clean Si(001)-2×1, band of the symmetric Si-Cl stretch of Cl bonded to Si (mixed with the motion of the slab's own bonds; Si-Si stretch of Si bonded to two Cl and two Si; one mode per cell) at the reacting site after the step SiCl2(g) → SiCl2* (at the two atoms of one dimer (bare Si and bare Si)), 2.4 nm² cell / GGA-PBEsol (remark: not checked against measurements; the product may have lower forms; less sure, as it couples to atoms that were held; rough, from few k-points) / integrated IR absorption intensity per cell, summed over both in-plane polarisations 0.4 km/mol